Q: What does r2SCAN+rVV10 give for cubic RuAl(110)/tetragonal ZrSiS(001)?
A: The ideal work of separation is 1.83 J/m^2, the shortest nearest-neighbour distance across the interface is 2.24 Å and the contact potential is 0.03 eV.

Task: estimate the r2SCAN+rVV10 result for P63/mmc Ti2AlN(0001) on P-3m1 Pr2O3(0001) (remark: this method failed a lab check: work of separation).
Answer: ideal work of separation 2.45 J/m^2

Task: estimate the r2SCAN+rVV10 result for TiO2(112) [I41/amd]/monoclinic As2Te3(001).
Answer: ideal work of separation 0.24 J/m^2, shortest nearest-neighbour distance across the interface 2.89 Å and interface dipole (ID) 0.55 eV

Q: What does r2SCAN+rVV10 give for Pm-3n Nb3Ge(110) on P2/c Lu2WO6(001) (remark: this method failed a lab check: work of separation)?
A: The ideal work of separation is 3.18 J/m^2.

Q: What does r2SCAN+rVV10 give for Si2N2O(110) covered by Pd(111) (remark: this method failed its lab check)?
A: The ideal work of separation is 1.95 J/m^2, the interfacial work of adhesion (bounded above by 2γ of the metal) is 1.95 J/m^2 and the angle of contact is 88 degrees.

Task: estimate the r2SCAN+rVV10 result for Zr-ended Zr2SnC(0001) covered by AgMg(110).
Answer: ideal work of separation 2.75 J/m^2, interfacial work of adhesion (bounded above by 2γ of the metal) 2.18 J/m^2, angle of contact 0 degrees and interfacial separation 2.56 Å

Task: estimate the r2SCAN+rVV10 result for P21/m Bi2In4S9(001) on R-3m KLaO2(10-14).
Answer: ideal work of separation 0.73 J/m^2, shortest nearest-neighbour distance across the interface 2.25 Å and interface dipole (ID) 1.93 eV

Task: estimate the r2SCAN+rVV10 result for KBr(001) covered by Bi(0001) (remark: this method failed a lab check: a work of adhesion's change between two substrates).
Answer: ideal work of separation 0.19 J/m^2, interfacial work of adhesion (bounded above by 2γ of the metal) 0.19 J/m^2 and angle of contact 113 degrees

Q: What does r2SCAN+rVV10 give for orthorhombic Ga(111)/orthorhombic BaGeO3(001) (remark: this method failed a lab check: work of separation)?
A: The ideal work of separation is 0.81 J/m^2.

Task: estimate the r2SCAN+rVV10 result for cubic LuMg(110)/cubic SrF2(111) (remark: this method failed a lab check: work of separation).
Answer: ideal work of separation 0.80 J/m^2

Q: What does r2SCAN+rVV10 give for Fm-3m TiC(100) on Pmc21 AlGaN2(010) [wurtzite (10-10)] (remark: this method failed a lab check: work of separation)?
A: The ideal work of separation is 1.45 J/m^2.

Task: estimate the r2SCAN+rVV10 result for hexagonal ZrB2(0001)/rhombohedral NaBiO3(0001) (remark: this method failed a lab check: work of separation).
Answer: ideal work of separation 8.06 J/m^2